First-principles data

r²SCAN+rVV10 predicts that the reaction O-H* + TiCl4 → O-TiCl3* + HCl (first ligand exchange) on chlorinated alpha-Al₂O₃(0001), terminal Cl at 5.1 per nm² and bridging OH at 5.1 per nm² (calculated in a cell of 1.37 square nanometers) (remark: not checked against measurements) has an energy of adsorption of the unreacted species (exothermic taken as negative) of -0.27 eV, a reaction energy after byproduct desorption, relative to the separated reactants of 1.72 eV, an overall reaction energy at the most favourable site found (isolated reactants → isolated products) of 1.31 eV, a reaction energy ΔE from non-interacting reactants to adsorbed products, desorption not included of 1.52 eV and a desorption energy of the gaseous byproduct of 0.20 eV. RPBE//r²SCAN+rVV10 gives the reaction Cu(PEt3)2* + 2 Cl* → Cu vacancy + CuCl2(PEt3)2(g) at a top Cu atom (originally bonded to 4 Cl) on CuCl₂(001) slab (simulation cell with a 1.67 nm² cross-section parallel to the surface) (remark: not checked against measurements; a lower magnetic state may exist; a state may be metastable; a structure isn't fully relaxed; another spin state is close in energy; includes a change of distant moments; its electronic state is in doubt) an energy required for desorption of the etch product of -0.13 eV.